Simulation summary

r²SCAN+rVV10 run on RP-structured Ca5Sn4O13, stress-free, space group Cmc21 (remark: not checked against measurements) finished: effective number of nearest neighbors around Sn = 6, maximum displacement of tin atoms from their ideal sites = 0.15 Å, maximum displacement of oxygen atoms from their ideal sites = 0.70 Å